Simulation summary

Ge(110):Cl, neutral Al atom on Ge's site, surface cell area 1.36 nm²; RPBE//r²SCAN+rVV10 (remark: r2SCAN+rVV10 missed its lab check; includes a rearrangement of the surface; includes the strain of a crowded layer); energy of segregation from the sixth to the first atomic layer, with the Cl on the top-layer site released as ½ Cl2 gas (negative if favourable) 0.31 eV
SiC in F-43m, interstitial B at the Si core of the Lomer edge dislocation, Burgers vector 1/2⟨110⟩, line along ⟨110⟩, glide plane (001), core structure: 5/7 ring, one defect per 12.3 Å of line; HSE06 on r²SCAN geometries (remark: the same calculation in r2SCAN missed its lab check in Si; the crystal between the cell's cores is strongly sheared); segregation energy to the dislocation with EF at VBM + 0.34 eV, sign chosen so that positive means attraction 2.17 eV; segregation energy to the dislocation with EF at VBM + 2.18 eV, sign chosen so that positive means attraction 4.80 eV
amorphous Ga2O3, O atom (neighbours Ga at 1.82 Å (which has 4 O), Ga at 1.83 Å (4 O), Ga at 2.18 Å (5 O); 2.43 Å from the defect) at an O vacancy (charge +2; the missing O was bonded to 3 Ga; nearest metals Ga at 1.9 Å, Ga at 2.1 Å, Ga at 2.4 Å, Ga at 3.5 Å and Ga at 3.5 Å); HSE06 on r²SCAN geometries (remark: such values missed their lab check; a learned potential made the glass); ¹⁷O quadrupole coupling C_Q (eQV_zz/h) 6.96 MHz; ηQ 0.06
Ga-site vacancy close to the HfO2/GaN(0001) interface, depth 6.1 Å in GaN, interface 1 = Ga-polar (0001) GaN meeting HfO2, 4 N nearest neighbours; DFT-HSE06 (remark: one site in one model; a metastable level; this method missed its lab check); thermodynamic charge transition level ε(-1/-2) referenced to the GaN valence band maximum 1.73 eV; energy from the -1/-2 defect transition level up to the GaN CBM 1.48 eV; trap energy ET − EV for the -1/-2 transition, with respect to the a-HfO2 valence band 2.85 eV; conduction band minimum of amorphous HfO2 minus the (-1/-2) charge transition level 2.70 eV
AlMo3 in Pm-3n, vacancy-mediated migration of potassium, Mo-site substitutional–vacancy pair, vacancy also on the Mo site; optB86b-vdW on r²SCAN geometries (remark: not checked against measurements; activation energies built on it missed their lab check); migration energy along [010] 4.57 eV; upper bound on the migration barrier for three-dimensional diffusion 5.13 eV; peak energy of the highest impurity–vacancy exchange step, measured from the most strongly bound impurity–vacancy pair 4.57 eV
(101) surface of α-cristobalite SiO2 with a single-silanol density of 4.9 nm⁻², V atom (in Cl2H2NV; bonded to N and 2 Cl, and to O of the surface) of the adsorbed product of the step O-VCl3* + NH3 → O-VCl2(NH2)* + HCl (earlier: VCl4 binds at O-H and loses Cl as HCl), at a coverage of 0.61/nm²; r²SCAN ΔSCF on r²SCAN+rVV10 geometries (remark: not checked against measurements; the product may have lower forms; less sure, as electrons probably drifted into a level that the hole pulls down; about the mean of a spin-split line; less sure for a transition metal in a compound); ΔEb(V 2p3/2) relative to the V site with bonds to O and 3 Cl in an isolated VOCl3 molecule -2.29 eV; final-state component of the V 2p3/2 core-level shift (CLS) vs. V bonded to O and 3 Cl in gas-phase VOCl3 -0.75 eV
In-Zn-O in the amorphous phase (In:Zn at. ratio 2:1), O atom (bonded to 2 In and 2 Zn; 2.92 Å from the defect) at an O vacancy (charge 0; the missing O was bonded to 1 In and 2 Zn; nearest metals Zn at 1.7 Å, In at 1.8 Å, Zn at 2.4 Å, In at 3.5 Å and In at 3.5 Å); HSE06 on r²SCAN geometries (remark: such values missed their lab check; a learned potential made the glass; includes a lasting rearrangement of the glass); ¹⁷O quadrupole coupling C_Q (eQV_zz/h) 3.39 MHz
zinc blende AlN co-doped with 25% Ca and 25% Ge on the cation sites, stress-free, Al24Ca12Ge12N48 SQS supercell, one configuration; r²SCAN+rVV10; ECN(Al) 3.8; average bond length lav of Al 1.903 Å; ECN(Ge) 3.8; average bond length lav of Ge 1.886 Å; ECN(Ca) 3.9; average bond length lav of Ca 2.254 Å
SiI3CH3* → SiI2CH3* + I* on the Si/Ti-terminated C54-TiSi2(131) surface (lattice parameters a < b < c); r²SCAN+rVV10//rev-vdW-DF2 (remark: not checked against measurements; an adsorbate has partly split); ΔEr (each adsorbed species calculated separately) -1.27 eV
wurtzite CdS (P63mc) with Ga on 1.39% of the Cd sites (2.8×10²⁰ cm⁻³), periodic array of neutral dopants, at the undoped r2SCAN+rVV10 lattice, no spin-orbit coupling; DFT-r2SCAN (remark: not checked against measurements); Fermi level relative to the conduction band minimum of the undoped host at the same electron concentration with a jellium background 0.680 eV
a free-standing (211) film of 5 cation layers cut from antipolar orthorhombic (Pbca) ZrO2, indexed on a 10.1 × 5.3 × 5.1 Å cell, with 3 HF taken up on each face per 91 Å² cell; PBEsol on r²SCAN+rVV10 geometries (remark: not checked against measurements); surface energy γ (mean of both faces, relative to the crystal and free HF at 0 K) 0.21 J/m^2; ΔE vs. bulk m-phase (P21/c) and free HF at 0 K 102.2 meV per cation; parent-crystal ΔE vs. bulk monoclinic (P21/c) 41.0 meV per cation; reaction energy per HF taken up by the bare film (negative if exothermic) -1.852 eV
clean silicon (001) surface with the 2×1 reconstruction, reaction H2O(g) → OH* + H* (dissociative adsorption) at facing atoms of two dimer rows (bare Si and bare Si), 2.36 nm² surface cell; r²SCAN+rVV10 (remark: not checked against measurements); reactant Ead (negative for exothermic adsorption) -0.95 eV
gaseous BMe2(OEt), name: ethoxydimethylborane; binary-encounter-Bethe (BEB) theory on G0W0 levels//ωB97X-D3(BJ) (remark: this method missed its lab check); peak electron-impact total ionization cross section (TICS) 15.8 Å²
hafnon (hafnium silicate), phosphorus-for-silicon substitution adjacent to an oxygen vacancy defect, charge +1, atom: O with 1 P at 1.60 Å and 2 Hf at 2.27 Å, 1.6 Å from the defect; r²SCAN ΔSCF (remark: such values missed their lab check); ΔBE(O 1s) vs. defect-free bulk 0.63 eV; initial-state contribution to the O 1s core-level shift relative to the perfect crystal 0.92 eV; final-state contribution to the O 1s core-level shift relative to the perfect crystal -0.29 eV
phosphorus substituted on a Si site at the CSL interface between C54-type TiSi2(001) and Ta-terminated WC-type TaN(0001), one solute atom per 1.38 nm², matched at 7:19 surface cells, rotated by 4.2°, TaN strained by -1.2% and -1.8%, with a the shortest axis and c the longest; DFT-PBEsol (remark: not checked against measurements; an idealized interface, with no sites tried inside the TaN); energy of the solute at its most stable segregation site minus that on a substitutional site in bulk TiSi2 -0.62 eV
AlTi2N in P6_3/mmc, interstitial carbon diffusion, at rest C takes a site of N and pushes that atom out, highest saddle for in-plane diffusion in (001), C coordinated by 3 Al and 2 Ti; DFT-r2SCAN; minimum C-Al distance 1.93 Å; minimum C-Ti distance 2.24 Å; distance from C to the nearest ideal Al lattice site 1.50 Å; site-to-site distance d for the C jump 1.93 Å